First-principles data

According to LAK on r2SCAN geometries, an O atom (bonded to 3 Ga; 3.26 Å from the defect) at interstitial H (charge +1; as a hydroxyl; nearest metals Ga at 2.5 Å, Zn at 2.5 Å, Zn at 2.6 Å, In at 2.8 Å and Ga at 3.0 Å) in In-Ga-Zn oxide (amorphous, 1:2:1 metal atomic ratio) (remark: such values missed their lab check; a learned potential made the glass) has a ¹⁷O quadrupolar coupling constant C_Q of 6.00 MHz.
According to LAK on r2SCAN geometries, an In atom (bonded to 6 O; to 5 O without the defect; 3.71 Å from the defect) at an O vacancy holding one H (charge -1; as H on metal; the missing O was bonded to 3 In; nearest metals In at 1.7 Å, In at 1.9 Å, In at 2.2 Å, In at 3.3 Å and In at 3.7 Å) in indium zinc oxide (amorphous, 2 In per 1 Zn) (remark: such values missed their lab check, which had only other elements; a learned potential made the glass; it may ionize in a larger cell; metals trap two of the electrons, and in HSE06 such forms are almost never as stable as charge +1) has a quadrupole coupling constant C_Q of ¹¹⁵In of -270 MHz.
At the LAK on r2SCAN+rVV10 geometries level, 2H-MoSe2 (P63/mmc) with Os on 4.17% of the Mo sites (6.7×10²⁰ cm⁻³) (bulk layered crystal, periodic array of neutral dopants, at the undoped r2SCAN+rVV10 lattice, site symmetry mm2, no spin-orbit coupling) (remark: not checked against measurements; another form is close in energy, and other methods may prefer it) shows a ΔE of the lowest split CBM level (doped minus undoped) of -0.094 eV, a lowest-sublevel spectral weight of the split conduction band minimum (CBM) of 49 %, a ΔE of the second-lowest split CBM level (doped minus undoped) of 0.011 eV, a spectral weight of the first excited sublevel of the split conduction band minimum (CBM) of 30 %, a shift ΔE of the third-lowest CBM-derived level upon doping of 0.072 eV and a spectral weight of the third-lowest level into which the conduction band edge splits of 7 %.
At the DFT (r2SCAN) level, the recoil ejection of F from the surface of hydroxylated α-Al2O3(0001), with 15.3 bridging OH per nm², then modified (added HF: 0.7 per nm²) (kick along the outward normal to the F atom, which has 2 F-Al bonds to the surface and lies 3.22 Å below the highest atom, 1.37 nm² cell at 0 K) (remark: not checked against measurements) shows an E_removal (neutral F to infinite separation, unrelaxed) of 7.75 eV.
According to r2SCAN+rVV10, the etch step *TiI2 + *I → TiI3(g) (the Ti is an adatom, and takes I from the terrace) on Ti(0001) with 3.4×10¹⁴ cm⁻² I adsorbed on the terrace (1.19 nm² cell) (remark: r2SCAN+rVV10's magnetism here may be an artefact; the open-shell product is less sure) has a ZPE correction to ΔE_r to the separated products of -0.02 eV.
At the rev-vdW-DF2 level, the reaction MoF5* → MoF4* + F* on Mo(110) precovered with 10.7 F per nm² (1.12 nm² cell) (remark: this method missed its lab check on clean surfaces' barriers; the layer has a lower arrangement that the search missed; the layer rearranges into a higher form than its reference, and a lower one may exist) shows an apparent activation energy relative to the gas-phase reactant of -2.41 eV and a ΔΔE_TS (covered − clean, each vs. gas phase) of 1.50 eV.
According to DFT (r2SCAN), vacancy-assisted Be migration in Ta (#229) (on Ta's site, paired with a vacancy of Ta) (remark: not checked against measurements) has a migration barrier in all three dimensions of 0.96 eV, an energy of the highest solute–vacancy exchange transition state above the lowest-energy solute–vacancy pair of 0.96 eV and a solute–vacancy binding energy (positive = attractive) of 0.51 eV.
According to r2SCAN+rVV10, the band of the symmetric Ru-Si stretch of SiH bonded to three Ru (mixed with the wag of H bonded to Ru and Si; one mode per cell) at the reacting site before the step Cl* + SiH3* → SiH3Cl (earlier: SiH3Cl dissociates at its bond to Cl) on clean (0001) surface of ruthenium (1.0 nm² cell) (remark: such values missed their lab check in r2SCAN+rVV10) has a band position (harmonic approximation) of 409 cm⁻¹.
According to DFT (r2SCAN), an O atom (bonded to 2 In, 1 Ga and 1 Zn; to 3 In and 1 Zn without the defect; 3.38 Å from the defect) at interstitial H (charge +1; as a hydroxyl; nearest metals Ga at 2.5 Å, In at 2.6 Å, Ga at 2.6 Å, In at 2.7 Å and In at 2.8 Å) in In-Ga-Zn oxide (amorphous, 3:2:1 metal atomic ratio) (remark: such values missed their lab check; a learned potential made the glass) has a ¹⁷O quadrupolar coupling constant C_Q of 1.56 MHz and a quadrupolar asymmetry parameter η_Q of 0.37.
At the DFT (PBEsol) level, an isolated In adatom on Al(100) (remark: the same calculation in r2SCAN+rVV10 missed its lab check on barriers) shows an E_a for hopping along the fast-diffusion direction of 0.304 eV and an adatom–surface atom exchange barrier, E_ex of 0.450 eV.
At the r2SCAN on HSE06 geometries level, Co on Si's site in Si2N2O (Cmc21) (charge -1, spin 2, about C1 symmetry, nucleus: Si with 1 O at 1.59 Å and 3 N at 1.73 to 1.74 Å, 3.16 Å from the atom with the most spin) shows an atomic spin population (Voronoi partitioning) of 0.014 electrons.
According to r2SCAN-D4//ωB97X-D3(BJ), the reactant complex of the gas-phase ligand exchange TaH(CH3)2Cl2 + BH3 → TaH2(CH3)Cl2 + BH2CH3 (singlet) (remark: not checked against measurements) has an enthalpy minus the summed enthalpies of the isolated reactants, all at 298 K of -152.6 kJ/mol.
According to DFT (PBEsol), gallium diffusion in the Cu lattice (remark: the same calculation in r2SCAN missed its lab check) has an activation energy for diffusion (including any defect formation energy) of 1.97 eV.
At the DFT (r2SCAN) level, NiSi2(111) (Si-terminated)/3C-SiC(111) (Si-terminated) CSL interface with S in place of Ni (substituting for Ni 0.7 Å from the interface plane, one solute atom per 1.13 nm², matched at 9:13 surface cells, rotated by 13.9°, SiC strained by 2.9% and 2.9%) (remark: not checked against measurements; an idealized interface, with no sites tried inside the SiC; the solute relaxes over 1 Å off that site) shows an energy change on moving the solute from a substitutional site in bulk NiSi2 to the segregation site of -2.07 eV.
At the PBEsol ΔSCF on r2SCAN+rVV10 geometries level, a surface Ti atom (bonded to 5 N, and to Cl of the adsorbate; 0.1 Å below the adsorbate-free surface's top heavy atom; one of 2 alike) beside the adsorbed product of the step TiCl3* → TiCl2* + Cl* (earlier: TiCl4 dissociates at its bond to Cl) on clean TiN(100) surface (coverage 0.86 per nm²) (remark: its lab check passed, but had no case like this; its calibration, in a metal, may not carry over; the product may have lower forms) shows a Ti 2p3/2 core-level binding energy (CLBE, Fermi-level reference, aligned to one measured peak) of 454.85 eV.
According to HSE06 ΔSCF on r2SCAN+rVV10 geometries, an Al atom (in CH4Al; bonded to H and C, and to 2 Cl of the surface) of reacted AlHMe2 (split into CH4AlCl (with Cl from the slab, on Cl) and CH3 (on Si)) on Si(100)-(2×1), with one Cl on each dimer atom (coverage 0.85 per nm²) (remark: its lab check passed, but had no case like this; its calibration, in a metal, may not carry over; other products may be lower) has a binding energy E_b of the aluminum 2p3/2 level with respect to the vacuum level of the surface without adsorbates (calibrated to one measured line) of 78.85 eV.